Calculated properties

MgAuZn (Imma)
functional: PET-OMat-S (machine-learned potential)
average volume per atom: 17.8 Å³ per atom

trigonal ordered Rb0.5K1.5NaAs (P3m1, no. 156), uniaxially strained by -1% along [11-20]
functional: N12-SX
calculated E_gap: 0.66 eV

cubic CoIrSc2 (Fm-3m, no. 225)
functional: r2SCAN meta-GGA
average volume per atom: 16.3 Å³ per atom

monoclinic CuSbTe (C2/c, no. 15)
functional: HSE06 hybrid DFT
calculated minimum direct energy gap: 0.309 eV

trigonal IrLiS2 (P-3m1, no. 164)
functional: r2SCAN meta-GGA
calculated E_gap: 1.39 eV

tetragonal MoFr2OCl5 (I4mm, no. 107)
functional: r2SCAN meta-GGA
conduction-band effective mass: 2.25 m₀

orthorhombic RhNiMg4 (Cmmm, no. 65)
functional: r2SCAN meta-GGA
maximum first-shell Rh–neighbour separation r_max: 2.647 Å

trigonal GaMnInF6 (P312, no. 149), +3% biaxial (0001) strain at constant perpendicular cell length
functional: PET-OMat-S (machine-learned potential)
elastic strain energy: 10.38 meV per atom
⟨σ∥⟩ (tension positive): 3.047 GPa

Ge2SnS2Se (P3m1)
functional: HSE06 hybrid DFT
remark: doubtful: it relaxed to a cell whose proportions differ from the given one's by over 8%
average volume per atom: 23.5 Å³ per atom

tetragonal GaScBaTe4 (P-42m, no. 111), keeping the BaAlGaTe4 lattice
functional: r2SCAN meta-GGA
calculated E_gap: 2.04 eV

orthorhombic Al2Co3Ge (Cmmm, no. 65)
functional: r2SCAN meta-GGA
crystallographic density Dx: 7.307 g/cc
mean nearest-neighbor separation: 2.441 Å
cell parameter a: 4.011 Å
unit-cell edge length b: 12.03 Å
c: 2.858 Å
mean bond length between the Al site and its 14 nearest neighbours: 2.628 Å

tetragonal Pd2La2PSbO2 (P4mm, no. 99), keeping the La2Pd2PAsO2 lattice
functional: GGA-PBEsol
density of electronic states g(E) within roughly 0.2 eV on either side of the Fermi level: 0.410 states/eV per atom